Calculated properties

The (010) facet of Ge5Si in Imm2 (hydrogen-terminated film, 12.1 Å thick) was studied in optB88-vdW, where its EA equals 3.88 eV.
Within RPBE, an ultrathin sheet of Cd2SbPS6 (remark: doubtful) is found to have an EA of 4.48 eV.
Within PBE, an ultrathin sheet of Sn2NBr is found to have a ΔHf of -0.13 eV/atom.
The (110) surface of SnSiO4 in C2221 (15.3 Å film) was studied in PBE0@PBE, where its calculated Eg (direct) equals 5.336 eV.
Within MACE-MPA-0+D3(BJ) (machine-learned potential), TeSe3O12 in P-1 is found to have an incompressibility of 103 GPa.
Within HSE06, the (0001) facet of beta-Si3N4 (film thickness 7.3 Å) is found to have a calculated bandgap of 3.22 eV. In the lab, bulk Si3N4 (amorphous) shows a band gap of 5.0 eV (298 K).
The (001) facet of MgO (film thickness 6.3 Å) was studied in PW91, where its surface energy σ equals 0.90 J/m². Experiment gives it a surface energy of 1.15 J/m² (rock-salt, (001) face).
Within PBEsol, AlBeB in F-43m is found to have an average volume per atom of 10.1 A^3/atom.
A neutral O interstitial (O_i) in wurtzite MgS in P63mc (36-atom supercell at +1.6% equibiaxial strain parallel to (0001), S-rich growth conditions) was studied in r2SCAN (remark: doubtful: it includes the strain energy of another functional's geometry), where its energy of formation equals -0.71 eV.
Within SevenNet-0 (machine-learned potential), the (110) facet of WTiGe2Si2 in F222 (film thickness 4.1 Å) is found to have a surface energy σ of 1.49 J/m².
Within vdW-DF-cx, the (010) surface of SnSi2CGe2 in Imm2 (5.8 Å film) (remark: doubtful: it includes the strain energy of another functional's geometry) is found to have a surface energy σ of 1.12 J/m².
Within PBEsol, a neutral Ge vacancy (site 2 of 2) in CsRbGe2Br6 in Pm (30-atom cell) is found to have a mean outward displacement of first-shell atoms from the defect site of -0.245 Å and a largest host-atom relaxation distance of 1.766 Å.
CrTiN2 in P4/mmm was studied in PBEsol, where its unit cell dimension a equals 2.939 Å, its cell parameter along the c axis equals 4.133 Å, its D_calc equals 5.948 g/cm³, its average nearest-neighbor distance ⟨dNN⟩ equals 2.067 Å and its separation of the closest pair of atoms equals 2.067 Å.
Co3PtPd2O6 in C2/m was studied in LDA, where its average volume per atom equals 9.8 A^3/atom.
Within LDA, Nb8CN5 in C222 is found to have a D_calc of 8.430 g/cm³, an average nearest-neighbor distance ⟨dNN⟩ of 2.139 Å, a unit cell dimension a of 6.159 Å, a b lattice parameter of 8.591 Å, a cell parameter along the c axis of 6.144 Å and a mean separation ⟨d⟩ between nitrogen and its 6 closest neighbors of 2.169 Å.
Nb in Im-3m was studied in r2SCAN, where its incompressibility equals 175 GPa. As measured, Nb (Im-3m) has a bulk modulus of 173.03 GPa (low-temperature limit).
GeAs in P4/mmm was studied in PBEsol, where its incompressibility equals 85 GPa.
GaAlInScO6 in R3 was studied in PBEsol, where its effective mass of electrons equals 0.33 m_0.
Within PBEsol, AgMg2 in I4/mmm is found to have a density of electronic states g(E) within roughly 0.2 eV on either side of the Fermi level of 0.264 states/eV per atom, an avg. Fermi velocity vF of 11.77 10⁵ m/s, a Hill shear modulus of 27.20 GPa, an aggregate Young's modulus Y (VRH) of 69.89 GPa, an elastic modulus C11 of 81.94 GPa and an elastic modulus C12 of 47.78 GPa.
Substitutional Pb on the Bi site (Pb_Bi) in AlFe2BiO6 in R3 (1 out of 4) was studied in mBJ, where its total magnetic moment per cell equals 3 μ_B and its largest atomic spin magnetic moment equals 4.037 μ_B.
Fe2Re2HfCd in Pm was studied in MACE-MPA-0 (machine-learned potential), where its average volume per atom equals 15.6 A^3/atom.
The (110) facet of ZnCdTe2 in I-42d (film thickness 8.9 Å) was studied in PBE+D2, where its E_vac − E_VBM equals 5.20 eV.
The (010) facet of WTa in Cmmm (film thickness 4.6 Å) was studied in PBE, where its vacuum work function equals 4.70 eV.
The (10-10) surface of wurtzite AlN in P63mc (10.8 Å film) was studied in HSE06@PBE, where its EA equals 2.68 eV. When AlN (P63mc) is measured, the electron affinity is 1.9 eV.